Calculated properties

formula, case, theory, remark, transition-state energy (relative to the separated reactants) [eV], activation barrier (from the adsorbed state) [eV]
bare ruthenium(0001), "reaction [C6H17N2Si]* + HfCp2Me2 → Me* + [C6H17N2Si]Hf(C5H5)2Me* (HfCp2Me2 = bis(cyclopentadienyl)dimethylhafnium) at a full inhibitor layer of bis(dimethylamino)dimethylsilane (bound by SiMe2(NMe2)2 → SiC6H17N2* + ½ H2; 1.9 per nm²), less one molecule per cell,, 1.57 nm² cell", r²SCAN+rVV10, "not checked against measurements; from a constrained structure, not a true saddle", 0.51, 2.03
amorphous HfO2 with 6.7×10¹⁴ OH/cm², "reaction O-H* + ZrCp(NMe2)3 → O-Zr(C5H5)(NMe2)2* + HNMe2 (ZrCp(NMe2)3 = (cyclopentadienyl)tris(dimethylamido)zirconium) at a full inhibitor layer of butanethiol (bound by BuSH + OH* → C4H9S* + H2O; 3.3 per nm²), 1.19 nm² cell", HSE06-D3(BJ)//r²SCAN+rVV10, "not checked against measurements; a surface atom is drawn up, over an unknown barrier; from a constrained structure, not a true saddle; one patch of a glass that a learned potential made", 0.85, 1.68